Pb5Sn2S4Se3 in C2, neutral S vacancy (site 4 of 4), 28-atom cell, from the pure elements / optB88-vdW (remark: doubtful: it includes the strain energy of another functional's geometry) / formation energy 2.2 eV
monoclinic titanium tantalum silicide TiTaSi$_{4}$ in C2/m / PET-OMAD-S (machine-learned potential) / V/N 14 A^3/atom
Bi2Te2Se, neutral Te-on-Se antisite in a sheet, under -1% of biaxial strain in its plane, 35-atom cell / DFT-LDA / calculated width of the largest electronic gap close to E$_{F}$ 0.969 eV / calculated electronic gap between occupied and empty levels 0.969 eV
orthorhombic barium magnesium indium silicide Ba$_{2}$MgInSi$_{2}$ in Pmm2 / revPBE+D3(BJ) / density of states N(E) averaged over approximately E$_{F}$ ± 0.4 eV 0.471 states/eV per atom
rhombohedral Nb$_{2}$Li$_{16}$N$_{8}$O in R$\bar{3}$, substitutional Na impurity at the Li site (next to 5 Li and 4 N), 1/16 substitution / DFT (PBEsol) (remark: doubtful: it includes the strain energy of another functional's geometry) / substitution energy E$_{sub}$ 1.4 eV
MnSb in P63/mmc, (11-20) surface, 6.0 Å film / DFT (PBEsol) / magnetization M 1.7 μ_B/atom
anhydrite (CaSO4) in Cmcm, (100) surface, 10.5 Å film / HSE06@PBE / CBM depth below vacuum 1.2 eV
orthorhombic zirconium telluride ZrTe$_{5}$ in Cmcm, sheet, 1 layer thick / PBE+D3(BJ) / formation energy from the elements -0.4 eV/atom
Ti2AgIn in P4mm, (110) surface, 7.0 Å film / DFT-LDA / E$_{surf}$ 1.5 J/m^2
Ga4Al2P3Sb3 in Cm / MACE-MPA-0 (machine-learned potential) / bulk modulus K 67 GPa
tetragonal aluminum phosphide AlP in I$\bar{4}$m2, at a (001) biaxial strain of -2% / DFT (PBEsol) / calculated width of the largest electronic gap close to E$_{F}$ 1.263 eV / calculated electronic gap between occupied and empty levels 1.263 eV; vs lab value: unstrained AlP (F-43m): band gap = 2.45 eV (300 K)
Na2ReIBr5, sheet / DFT (r2SCAN) (remark: doubtful: it includes the strain energy of another functional's geometry) / formation energy from the elements -1.1 eV/atom
In4TeSeS2 in Cm / rev-vdW-DF2 / V/N 30 A^3/atom
rhombohedral lithium tantalum niobium oxide Li$_{2}$TaNbO$_{6}$ in R3 / DFT (r2SCAN) / calculated electronic band gap 4.1 eV
(11$\bar{2}$0)-oriented hexagonal intermetallic NiFe surface in P$\bar{6}$m2, 7.4 Å slab / DFT (r2SCAN) (remark: doubtful: it includes the strain energy of another functional's geometry) / E$_{surf}$ 2.2 J/m^2
(11$\bar{2}$0)-oriented trigonal lanthanum yttrium oxide LaYO$_{3}$ surface in P3m1, 3.8 Å slab / BLYP / CBM depth below vacuum 1.4 eV